Q: What does HSE06 hybrid DFT give for nitrogen incorporated on the oxygen sublattice in hexagonal La$_2$O$_3$ (P-3m1) (Wyckoff 1a site, coordinated by 6 La and 6 O, mean neighbour distance 2.94 Å) (remark: not checked against measurements)?
A: The photoluminescence linewidth at 300 K for recombination of a conduction-band electron with the defect in charge state 0 is 0.59 eV.